RPBE//rev-vdW-DF2 predicts that cyclo[CH(O)CH₂CH₂CHCHCH]* → chd* + O* on Ru(0001) (chd: 1,3-cyclohexadiene) (remark: not checked against measurements) has a reaction energy (each species adsorbed separately) of -0.69 eV.

optB88-vdW//rev-vdW-DF2 gives the reaction Al(CH3)3* + MoOCl4* → Al(CH3)3Cl* + MoOCl3* on Mo(321) (remark: this method puts whole depositions too far uphill) a reaction energy (each species adsorbed separately) of -0.30 eV.